1. gas-phase reaction of Pt(CH₃)₂(CO)₂ with Si₂H₆ giving the oxidative-addition product Pt(SiH₃)₂(CH₃)₂(CO)₂: ωB97X-D3(BJ) ΔS_rxn at 298 K and 1 bar -174.4 J/(mol K), ZPE contribution to the enthalpy of reaction 9.2 kJ mol⁻¹
2. the gas-phase ligand exchange ScBr3 + BCl3 → ScBr2Cl + BBrCl2: ωB97X-D3(BJ) ΔS_rxn at 298 K and 1 bar 20.7 J/(mol K), ZPE contribution to the enthalpy of reaction -0.6 kJ mol⁻¹
3. gas-phase reaction of Sb(N(CH₃)₂)3 with CH₃ to form Sb(CH₃NCH₂)(N(CH₃)₂)2 and CH₄: ωB97X-D3(BJ) ΔS_rxn at 298 K and 1 bar 5.7 J/(mol K), ZPE contribution to the enthalpy of reaction 3.1 kJ mol⁻¹
4. gas-phase abstraction TaH3Cp2 + F → TaH2Cp2 + HF: ωB97X-D3(BJ) ΔS_rxn at 298 K and 1 bar 22.8 J/(mol K), ZPE contribution to the enthalpy of reaction -1.5 kJ mol⁻¹
5. insertion channel of the gas-phase GeH₂ + SiHCl₃ reaction leading to GeH₂ClSiHCl₂: ωB97X-D3(BJ) ΔS_rxn at 298 K and 1 bar -139.5 J/(mol K), ZPE contribution to the enthalpy of reaction 13.3 kJ mol⁻¹
6. metathesis reaction TaH₃Br₂ + AlH₃ → TaH₄Br + AlH₂Br in the gas phase: ωB97X-D3(BJ) ΔS_rxn at 298 K and 1 bar 18.0 J/(mol K), ZPE contribution to the enthalpy of reaction -1.5 kJ mol⁻¹
7. gas-phase reaction of CoH(PF₃)₃ with CH₄ giving the oxidative-addition product CoH₂(CH₃)(PF₃)₃: ωB97X-D3(BJ) (remark: the path may end in a higher isomer of the product) ΔS_rxn at 298 K and 1 bar -158.9 J/(mol K), ZPE contribution to the enthalpy of reaction 3.4 kJ mol⁻¹
8. vapor-phase conversion of IrH(CO)₄ to Ir(N(CH₃)₂)(CO)₄ by ligand exchange with SiH₃N(CH₃)₂ (byproduct SiH₄): ωB97X-D3(BJ) ΔS_rxn at 298 K and 1 bar -34.6 J/(mol K), ZPE contribution to the enthalpy of reaction -5.8 kJ mol⁻¹